Calculated properties

Task: estimate the r²SCAN result for SrMn2C2 in I4/mmm.
Answer: unscreened Drude plasma energy 3.42 eV, smallest principal value of unscreened ħω_p 1.12 eV, ħω of the lowest plasmon 8.18 eV, total solar absorptance of an opaque surface 58 %, fraction of daylight transmitted by a 10-nm-thick film 44 % and width of the photon-energy range with hyperbolic dispersion 0.17 eV

Task: estimate the r2SCAN+U shifted to the HSE06 gap result for ZnCrRhO₄ in Imma.
Answer: direct absorption onset at α = 1 μm⁻¹ 3.58 eV, calculated absorption onset energy minus bandgap 0.56 eV, direct absorption onset at α = 10 μm⁻¹ 3.89 eV, α at 589 nm (direct transitions only) 0.00 per μm and ideal solar cell efficiency for a 0.5 μm thick absorber with direct absorption only 0.9 %

Task: estimate the r2SCAN+rVV10 result for Cs₂CdI₃Cl in Immm.
Answer: electron effective mass along the b axis 0.36 mₑ, electron effective mass along a 0.46 mₑ and electron effective mass along [001] 0.82 mₑ

Task: estimate the r²SCAN result for Sc2ZrAl in P4/mmm.
Answer: K0 78 GPa

Task: estimate the r²SCAN result for TiAu4Zn3 in P4/mmm.
Answer: N(EF) including spin-orbit coupling 0.47 per eV per atom

Q: What does r²SCAN give for La₄CoZn₃ in P4/mmm?
A: The average volume of lanthanum atoms by Bader partitioning is 25.0 Å^3, the average volume of cobalt atoms by Bader partitioning is 24.7 Å^3 and the average volume of zinc atoms by Bader partitioning is 26.7 Å^3.

Task: estimate the r²SCAN result for Ti₄C₂SbSe in P6̄m2.
Answer: C-site Vzz 0.22 ×10²¹ V/m², ηQ(C) 0.00, Sb-site Vzz -25.9 ×10²¹ V/m², ηQ(Sb) 0.00, size of the Sb NMR quadrupolar coupling CQ 340 MHz and max. NQR freq. (Sb) 102 MHz

Q: What does r2SCAN+rVV10 give for (NH₄)₂TiP₄O₁₃ in P1̄?
A: The N 2p orbital occupancy per atom is 4.2, the occupied N 2p band center relative to the valence band maximum is -6.16 eV, the H 1s orbital occupancy per atom is 0.5, the occupied H 1s band center relative to the valence band maximum is -6.28 eV, the Ti 3d orbital occupancy per atom is 1.9 and the occupied Ti 3d band center relative to the valence band maximum is -3.87 eV.

Task: estimate the r2SCAN+U+rVV10 result for K₂NaCrBr₆ in P2₁/c.
Answer: magnetisation μ0M 0.12 T

Task: estimate the r2SCAN+rVV10 result for BaSn₂S₄ in Pnma.
Answer: modulus of rigidity (G) 7.5 GPa, modulus of elasticity 20.9 GPa, ν 0.39, ρ 3.80 g/cc, hydrostatic bulk modulus 29.0 GPa and Ranganathan–Ostoja-Starzewski anisotropy index 2.8

Task: estimate the r²SCAN result for MgPd₂P in Pnma.
Answer: ΔEf -0.68 eV per atom

Q: What does r²SCAN give for Hf₂Mn₂Al in P4/mbm?
A: The Hf 5d orbital occupancy per atom is 3.2, the occupied Hf 5d band center relative to the Fermi level is -2.17 eV, the Mn 3d orbital occupancy per atom is 5.7, the occupied Mn 3d band center relative to the Fermi level is -2.55 eV, the Al 3p orbital occupancy per atom is 2.5 and the occupied Al 3p band center relative to the Fermi level is -2.76 eV.